DFT results

With GGA-PBEsol, we obtain for RuTa6W5 in Immm a bulk modulus K of 267 GPa.